{"formula": "orthorhombic BaPbO₃", "case": "neutral Cuᵢ, 30-atom host supercell", "xc": "GGA-PBEsol", "calculated maximum gap around the Fermi energy [eV]": 0.371, "calculated gap between the highest occupied and lowest unoccupied levels [eV]": 0.000}
{"formula": "Sr₂Zn₂Sb₂O", "sg": "P6₃/mmc, No. 194", "case": "neutral Sr_{Zn}, 42-atom host supercell", "xc": "HISS", "calculated maximum gap around the Fermi energy [eV]": 1.259, "calculated gap between the highest occupied and lowest unoccupied levels [eV]": 1.259}